Calculated properties

We ran r²SCAN on MgIrAl2 [Cmcm] and found that its resistivity times mean free path along worst axis is 41.5 ×10⁻¹⁶ Ω m². We ran r²SCAN on La5Sn3O [I4/mcm] and found that its resistivity times mean free path along worst axis is 102 ×10⁻¹⁶ Ω m² and its spin polarisation of current is 45 %. When Hf5Mn4Co [P4/mmm] is calculated with r²SCAN, the resistivity times mean free path along worst axis is 33.8 ×10⁻¹⁶ Ω m² and the spin polarisation of current is -5 %. We ran r²SCAN on Cu2MgAlSe4 [I-42m] and found that its resistivity times mean free path along worst axis is 44.1 ×10⁻¹⁶ Ω m² and its spin polarisation of current is -40 %. When TiTa2Te6 [C2/m] is calculated with r2SCAN+rVV10, the resistivity times mean free path along worst axis is 139 ×10⁻¹⁶ Ω m². When Eu2GaI [P21/m] is calculated with r2SCAN+rVV10, the resistivity times mean free path along worst axis is 721 ×10⁻¹⁶ Ω m². When Ba2Pd7Al12 [P-6] is calculated with r²SCAN, the resistivity times mean free path along worst axis is 41.8 ×10⁻¹⁶ Ω m². When GeVO2 [C2/m] is calculated with r2SCAN+U, the resistivity times mean free path along worst axis is 434 ×10⁻¹⁶ Ω m². We ran r²SCAN on MgHfB4 [Immm] and found that its resistivity times mean free path along worst axis is 16.3 ×10⁻¹⁶ Ω m². When TiPd9Zn2 [P4/mmm] is calculated with r²SCAN, the resistivity times mean free path along worst axis is 17.7 ×10⁻¹⁶ Ω m². When CaPd4InSn2 [R-3m] is calculated with r²SCAN, the resistivity times mean free path along worst axis is 16.3 ×10⁻¹⁶ Ω m². We ran r²SCAN on Sr2ZnSn3 [P63/mmc] and found that its resistivity times mean free path along worst axis is 217 ×10⁻¹⁶ Ω m². We ran r²SCAN on Mg4TiPd5 [P4/mmm] and found that its resistivity times mean free path along worst axis is 15.4 ×10⁻¹⁶ Ω m². When Ti6ZnBi [P-6m2] is calculated with r²SCAN, the resistivity times mean free path along worst axis is 38.9 ×10⁻¹⁶ Ω m² and the spin polarisation of current is 17 %. When Pd3PtAg3 [R-3] is calculated with r²SCAN, the resistivity times mean free path along worst axis is 20.5 ×10⁻¹⁶ Ω m². When Pt2Zn [C2/m] is calculated with r²SCAN, the resistivity times mean free path along worst axis is 14.6 ×10⁻¹⁶ Ω m². We ran r2SCAN+rVV10 on La3N2 [P-3m1] and found that its resistivity times mean free path along worst axis is 30.1 ×10⁻¹⁶ Ω m² and its spin polarisation of current is -7 %. We ran r²SCAN on Zr2Zn2Ga [C2/m] and found that its resistivity times mean free path along worst axis is 32.6 ×10⁻¹⁶ Ω m². We ran r²SCAN on Ba6MgZn5 [Cmmm] and found that its resistivity times mean free path along worst axis is 20.3 ×10⁻¹⁶ Ω m². We ran r²SCAN on Ca2NiRuGe2 [P-4m2] and found that its resistivity times mean free path along worst axis is 20.4 ×10⁻¹⁶ Ω m². When Zr3NiRh2Ga3 [P-62m] is calculated with r²SCAN, the resistivity times mean free path along worst axis is 54.8 ×10⁻¹⁶ Ω m². When Ti3Pd4Cu2 [C2/c] is calculated with r²SCAN, the resistivity times mean free path along worst axis is 46.8 ×10⁻¹⁶ Ω m². When Sc3Hf2 [C2/c] is calculated with r²SCAN, the resistivity times mean free path along worst axis is 22.1 ×10⁻¹⁶ Ω m² and the spin polarisation of current is -2 %. We ran r²SCAN on hexagonal Sc3In [P63/mmc] and found that its resistivity times mean free path along worst axis is 25.4 ×10⁻¹⁶ Ω m² and its spin polarisation of current is 39 %.